Calculated properties

O on Sb's site at the Ga core of the 90° Shockley partial in GaSb (F-43m) (Burgers vector 1/6⟨112⟩, line along ⟨110⟩, glide plane (111), core structure: glide set, with the double-period reconstruction, one defect per 17.3 Å of line) was studied in r2SCAN, where its distance from O to its nearest atom (at the core, charge +1) equals 1.95 Å, its Löwdin charge of O (at the core, charge +1) equals -0.68 e, its distance of its best site from the core's centre (charge +1) equals 2.8 Å and its excess Voronoi volume of its best site in the clean core (charge +1) equals -0.4 %.